Calculated properties

When NbAsI (space group Cm) is calculated with LDA, the average DOS within approximately ±0.4 eV of the Fermi level is 0.571 states/eV per atom.